Calculated properties

amorphous InGaZnO4 (cooled at 270 K/ps), Ga atom (bonded to 5 O; to 4 O without the defect; 2.44 Å from the defect) at an O vacancy holding two H (charge +2; as one H on metal and a hydroxyl; the missing O was bonded to 2 In and 2 Zn; nearest metals Zn at 1.7 Å, Zn at 1.9 Å, In at 2.9 Å, In at 3.4 Å and Ga at 3.5 Å)
functional: DFT (r2SCAN)
remark: not checked against measurements; a learned potential made the glass; includes a lasting rearrangement of the glass; without the cell's charged background, about 0.2 eV higher per unit of positive charge; with the core hole its sign may differ
Ga 1s XPS binding energy shift (initial-state approximation) referenced to the mean of all Ga sites in the defect-free film: -0.05 eV
initial-state gallium 1s core-electron binding energy minus that of the same atom without the defect: 0.09 eV